{"formula": "tetragonal intermetallic VZn2Ga", "sg": "P4/mmm", "xc": "PET-OMat-S (machine-learned potential)", "remark": "without LO-TO splitting", "highest Γ-point phonon frequency [cm^-1]": 253}